| Formula | Symmetry | System | lab value | Functional | Result |
|---|---|---|---|---|---|
| ordered Mg0.5Zn0.5Se | #156 | biaxially strained by -0.5% in the (0001) plane | - | DFT-PBEsol | cell length a 4.061 Å; c lattice constant 6.733 Å; mass density 4.277 g cm⁻³; mean NN distance 2.468 Å; shortest Mg nearest-neighbour distance 2.522 Å; distance from Mg to its farthest first-shell neighbor 2.580 Å |
| AuIn2 | Fm-3m | +3% biaxial strain in the (111) plane | unstrained AuIn2 (CaF2 type, Fm-3m): a = 6.51 Å; unstrained AuIn2 (Fm-3m): density = 10.3 g/cm³ | DFT-PBEsol | cell length a 6.626 Å; mass density 9.759 g cm⁻³; mean NN distance 2.809 Å; shortest In nearest-neighbour distance 2.809 Å; distance from In to its farthest first-shell neighbor 2.889 Å; lattice strain Δd/d_0 of the (111) planes -2.356 % |